First-principles data

HISS run on monoclinic hafnium oxide, nitrogen-hydrogen pair (Nᵢ–Hᵢ), overall spin moment 0 μB when the defect charge is +2, 1 μB when it is +1, metastable arrangement when it is +2 (remark: one charge is never the lowest (negative U); one vibration describes it poorly; from an extrapolated curve; such barriers missed their lab check, and real ones can be far lower) finished: classical capture barrier from the configuration-coordinate curves (electron capture at charge +2) = 0.31 eV, Marcus capture barrier (electron capture at charge +2) = 0.01 eV
r2SCAN meta-GGA run on β-silicon nitride, vanadium substitutional on silicon, net spin moment: 1 μB for charge 0, 2 μB for charge -1 (remark: such barriers missed their lab check, and real ones can be far lower) finished: classical capture barrier from the configuration-coordinate curves (electron capture at charge 0) = 1.31 eV, Marcus capture barrier (electron capture at charge 0) = 1.23 eV, Marcus capture barrier (hole capture at charge -1) = 0.93 eV
r2SCAN meta-GGA run on alpha-gallium nitride, interstitial tungsten (Wᵢ), overall spin moment 0 μB when the defect charge is +4, 1 μB when it is +3, metastable arrangement when it is +3 (remark: the carrier changes its orbital on the way; from an extrapolated curve; such barriers missed their lab check, and real ones can be far lower) finished: classical capture barrier from the configuration-coordinate curves (electron capture at charge +4) = 0.16 eV